DFT results

4H-SiC (P63mc), Cl on C's site next to Ga on Si's site, 4H polytype, charge -1, spin 1/2, on the hexagonal site of C and the hexagonal site of Si, about C1 symmetry, nucleus: C with 4 Si at 1.84 to 1.89 Å, 1.84 Å from the atom with the most spin by DD-PBE0 on HSE06 geometries → isotropic ¹³C hyperfine coupling a 20.8 MHz, axial ¹³C hyperfine coupling b (A∥ = a + 2b) 2.88 MHz, net spin on the atom (in its Voronoi cell) 0.034 electrons
cubic diamond (C), Mg–H defect pair (Mg(C)–Hᵢ), charge 0, spin 1/2, about Cs symmetry, nucleus: C with 4 C at 1.50 to 1.60 Å and 1 Mg at 2.01 Å, 1.53 Å from the atom with the most spin, mean of 2 alike by PBEsol on HSE06 geometries → isotropic ¹³C hyperfine coupling a -7.32 MHz, axial ¹³C hyperfine coupling b (A∥ = a + 2b) 1.48 MHz, net spin on the atom (in its Voronoi cell) 0.006 electrons